DFT results

An O atom (bonded to 2 Ga and 1 Zn at 1.78 to 2.11 Å) in amorphous Ga-Zn oxide (Ga:Zn = 5:1) (defect-free, quenched sample 4) was studied in HSE06 on r2SCAN geometries (remark: such values missed their lab check; a learned potential made the glass), where its ¹⁷O quadrupolar coupling constant C_Q equals -4.95 MHz.

An O atom (bonded to 2 Ga and 1 Zn; 3.60 Å from the defect) at an O vacancy holding one H (charge -1; as H on metal; the missing O was bonded to 1 In, 1 Ga and 1 Zn; nearest metals Ga at 1.8 Å, Zn at 2.1 Å, In at 2.6 Å, Zn at 3.0 Å and Ga at 3.2 Å) in amorphous 1:2:1 indium-gallium-zinc oxide was studied in HSE06 on r2SCAN geometries (remark: such values missed their lab check; a learned potential made the glass; it may ionize in a larger cell; metals trap two of the electrons, and in HSE06 such forms are almost never as stable as charge +1), where its ¹⁷O quadrupolar coupling constant C_Q equals 5.67 MHz.

Within LAK on r2SCAN geometries, an O atom (bonded to 4 Ga; to 3 Ga without the defect; 3.19 Å from the defect) at an O vacancy holding one H (charge -1; as H on metal; the missing O was bonded to 2 Ga; nearest metals Ga at 1.4 Å, Ga at 1.7 Å, Ga at 2.6 Å, In at 2.9 Å and In at 3.5 Å) in amorphous In-Ga mixed oxide with a molar In-to-Ga ratio of 1:2 (remark: such values missed their lab check; a learned potential made the glass; metals trap two of the electrons, and in HSE06 such forms are almost never as stable as charge +1) is found to have a ¹⁷O quadrupolar coupling constant C_Q of -3.70 MHz.

Within LAK on r2SCAN geometries, an O atom (bonded to 2 Ga; 3.48 Å from the defect) at interstitial H (charge -1; as a hydroxyl; nearest metals Ga at 2.4 Å, Ga at 2.8 Å, Zn at 2.8 Å, In at 2.9 Å and In at 3.1 Å) in amorphous 2:3:1 indium-gallium-zinc oxide (remark: such values missed their lab check; a learned potential made the glass; it may ionize in a larger cell; metals trap two of the electrons, and in HSE06 such forms are almost never as stable as charge +1; includes a lasting rearrangement of the glass; the sign means little, as η is near 1) is found to have a ¹⁷O quadrupolar coupling constant C_Q of 4.18 MHz.

Within r2SCAN, an O atom (bonded to 1 In and 2 Ga; 2.86 Å from the defect) at an O vacancy holding one H (charge +1; as H on metal; the missing O was bonded to 3 In and 1 Ga; nearest metals Ga at 1.9 Å, In at 2.3 Å, In at 2.6 Å, In at 2.7 Å and Ga at 3.6 Å) in amorphous In-Ga mixed oxide with a molar In-to-Ga ratio of 1:1 (remark: such values missed their lab check; a learned potential made the glass) is found to have a ¹⁷O quadrupolar coupling constant C_Q of 5.12 MHz and an EFG asymmetry parameter η of 0.78.

Within LAK on r2SCAN geometries, an O atom (bonded to 1 In and 2 Ga; 3.67 Å from the defect) at an O vacancy (charge +2; the missing O was bonded to 3 Ga; nearest metals Ga at 1.8 Å, Ga at 2.0 Å, Ga at 2.3 Å, Ga at 2.5 Å and Ga at 3.2 Å) in amorphous In-Ga mixed oxide with a molar In-to-Ga ratio of 1:5 (remark: such values missed their lab check; a learned potential made the glass; includes a lasting rearrangement of the glass) is found to have a ¹⁷O quadrupolar coupling constant C_Q of 3.94 MHz.

Within HSE06 on r2SCAN geometries, an O atom (bonded to 1 In, 1 Ga and 1 Zn; 2.93 Å from the defect) at an O vacancy holding one H (charge +1; as H on metal; the missing O was bonded to 2 In, 1 Ga and 1 Zn; nearest metals In at 2.0 Å, Zn at 2.1 Å, In at 2.4 Å, Ga at 3.0 Å and Ga at 3.3 Å) in amorphous 1:3:2 indium-gallium-zinc oxide (remark: such values missed their lab check; a learned potential made the glass) is found to have a ¹⁷O quadrupolar coupling constant C_Q of 3.10 MHz.

Within r2SCAN, an O atom (bonded to 1 Ga and 2 Zn at 1.82 to 1.95 Å) in amorphous 1:1:2 indium-gallium-zinc oxide (undefected host, quenched structure no. 8) (remark: such values missed their lab check; a learned potential made the glass; the sign means little, as η is near 1) is found to have a ¹⁷O quadrupolar coupling constant C_Q of 4.78 MHz and an EFG asymmetry parameter η of 0.93.

An O atom (bonded to 3 Ga; 3.59 Å from the defect) (the higher in coupling of 2 such) at interstitial H (charge -1; as a hydroxyl; nearest metals Ga at 2.4 Å, Ga at 2.5 Å, Ga at 2.7 Å, Ga at 2.9 Å and Ga at 3.2 Å) in amorphous Ga2O3 was studied in LAK on r2SCAN geometries (remark: such values missed their lab check; a learned potential made the glass; metals trap two of the electrons; includes a lasting rearrangement of the glass), where its ¹⁷O quadrupolar coupling constant C_Q equals 3.18 MHz.

An O atom (bonded to 3 Ga; 3.40 Å from the defect) at interstitial H (charge -1; as H on metal; nearest metals Ga at 1.5 Å, Zn at 2.2 Å, Ga at 2.7 Å, Ga at 3.2 Å and Zn at 3.7 Å) in amorphous Ga-Zn mixed oxide with a molar Ga-to-Zn ratio of 2:1 was studied in HSE06 on r2SCAN geometries (remark: such values missed their lab check; a learned potential made the glass; usually not the lowest form at this charge), where its ¹⁷O quadrupolar coupling constant C_Q equals 4.24 MHz.

An O atom (bonded to 2 Ga and 1 Zn; 3.18 Å from the defect) at an O vacancy holding two H (charge +2; as one H on metal and a hydroxyl; the missing O was bonded to 3 Ga; nearest metals Ga at 1.5 Å, Zn at 2.9 Å, Ga at 3.0 Å, Ga at 3.0 Å and Ga at 3.0 Å) in amorphous 1:4:1 indium-gallium-zinc oxide was studied in HSE06 on r2SCAN geometries (remark: such values missed their lab check; a learned potential made the glass; includes a lasting rearrangement of the glass), where its ¹⁷O quadrupolar coupling constant C_Q equals 5.41 MHz.

Within LAK on r2SCAN geometries, an O atom (bonded to 3 In; 3.40 Å from the defect) at an O vacancy holding one H (charge +1; as H on metal; the missing O was bonded to 2 In and 1 Ga; nearest metals Ga at 2.0 Å, In at 2.1 Å, In at 2.2 Å, In at 3.4 Å and In at 3.6 Å) in amorphous In-Ga mixed oxide with a molar In-to-Ga ratio of 2:1 (remark: such values missed their lab check; a learned potential made the glass; includes a lasting rearrangement of the glass) is found to have a ¹⁷O quadrupolar coupling constant C_Q of 5.41 MHz.

Within LAK on r2SCAN geometries, an O atom (bonded to 4 In; 2.93 Å from the defect) at an O vacancy holding two H (charge 0; as two H on metals; the missing O was bonded to 3 In; nearest metals In at 2.0 Å, In at 2.3 Å, In at 2.5 Å, Zn at 2.9 Å and In at 3.4 Å) in amorphous In-Zn mixed oxide with a molar In-to-Zn ratio of 5:1 (remark: such values missed their lab check; a learned potential made the glass; the sign means little, as η is near 1) is found to have a ¹⁷O quadrupolar coupling constant C_Q of 1.44 MHz.

Within LAK on r2SCAN geometries, an O atom (bonded to 3 In and 1 Zn; 3.05 Å from the defect) at an O vacancy holding two H (charge +2; as one H on metal and a hydroxyl; the missing O was bonded to 2 In, 1 Ga and 1 Zn; nearest metals In at 2.2 Å, Zn at 2.2 Å, In at 2.3 Å, Ga at 2.3 Å and In at 3.4 Å) in amorphous 5:1:3 indium-gallium-zinc oxide (remark: such values missed their lab check; a learned potential made the glass) is found to have a ¹⁷O quadrupolar coupling constant C_Q of -3.16 MHz.

An O atom (bonded to 3 In and 1 Zn; 3.52 Å from the defect) at an O vacancy with one H 2.6 Å away (charge -1; as H on metal; the missing O was bonded to 3 In; the metals nearest to the vacant site are In at 1.9 Å, In at 2.2 Å, In at 2.3 Å, In at 2.9 Å and Zn at 3.2 Å) in amorphous 10:1:1 indium-gallium-zinc oxide was studied in r2SCAN (remark: such values missed their lab check; a learned potential made the glass; it may ionize in a larger cell; metals trap two of the electrons, and in HSE06 such forms are almost never as stable as charge +1), where its ¹⁷O quadrupolar coupling constant C_Q equals -2.57 MHz and its EFG asymmetry parameter η equals 0.69.

An O atom (bonded to 2 Ga and 1 Zn; to 2 Ga and 2 Zn without the defect; 1.81 Å from the defect) at interstitial H (charge -1; as a hydroxyl; nearest metals Zn at 2.3 Å, Zn at 2.4 Å, Ga at 2.6 Å, Zn at 2.9 Å and Ga at 2.9 Å) in amorphous Ga-Zn oxide (Ga:Zn = 1:1) was studied in r2SCAN (remark: such values missed their lab check; a learned potential made the glass; metals trap two of the electrons; includes a lasting rearrangement of the glass), where its ¹⁷O quadrupolar coupling constant C_Q equals -4.35 MHz and its EFG asymmetry parameter η equals 0.58.